Simulation summary

formula	space group	case	method	remark	result
ZrCuGaSe3(110) slab	Cmcm	10.8 Å thin film	r²SCAN	-	electron affinity χ 4.22 eV
CsRbNa2Se2	P4mm	-	GGA-PBEsol	-	mean atomic volume 31.6 A^3/atom
CrPt4PdP	P4/mmm	Ga(Pt), substituted fraction x = 1/16	r²SCAN	-	energy of substitution 0.09 eV
Cd6MgMnS4Se4	P2/m	-	HSE	-	net magnetic moment μ 0.31 μB/atom
Pt4Pd4Bi(100) slab	I4/mmm	8.5 Å thin film	HSE	doubtful: the average over energy may be far from the value at the Fermi level itself, and can even change the other way	DOS within ~0.2 eV of E_F 0.514 states/eV per atom
RuPd5GeSi2	Amm2	-	HSE	-	DOS within ~0.4 eV of E_F 0.360 states/eV per atom
WPd3(100) slab	Pmmn	4.5 Å thin film	rev-vdW-DF2	doubtful	WF 5.17 eV
Ti2Pd3	C2/m	In(Ti), substituted fraction x = 1/12	PET-OMat-S (machine-learned potential)	-	energy of substitution 0.11 eV
Hf4Nb2Al3C3	C2/c	neutral C(i), 24-atom simulation cell, with respect to the elemental phases	HSE	doubtful: it includes the strain energy of another functional's geometry	E_form 1.39 eV
HfIrCuAl	F-43m	-	GGA-PBEsol	without LO-TO splitting	highest phonon wavenumber at q = 0 (without LO–TO splitting) 261 cm^-1
Ca2MgCu4Si3	P-4m2	Sb(Si) (4-fold site), substituted fraction x = 1/12	r²SCAN	-	length of lattice vector a 4.093 angstrom; unit cell dimension c 10.21 angstrom; average distance from the dopant site to its 4 nearest neighbors 2.668 angstrom; ΔV/V (per-atom volumes) 1.757 %
Fe4CoGa	Cm	-	GGA-PBEsol	-	DOS within ~0.4 eV of E_F 0.747 states/eV per atom; degree of spin polarisation around E_F -20.11 %; largest local magnetic moment (spin contribution) 2.385 μ_B
Mg3Pd2In	P4/mmm	(110) surface, 8.7 Å film	vdW-DF3-opt1	-	WF 4.17 eV
YScInAl	F-43m	-	r2SCAN+D3(BJ)-ATM+SOC	-	DOS within ~0.4 eV of E_F 0.514 states/eV per atom
InGaPSb	P3m1	(11-20) surface, 8.4 Å film	PET-OMat-S (machine-learned potential)	-	surface formation energy 0.18 J m-2
HfTaCN(11-20) slab	R-3m	4.8 Å thin film	r²SCAN	-	surface formation energy 3.24 J m-2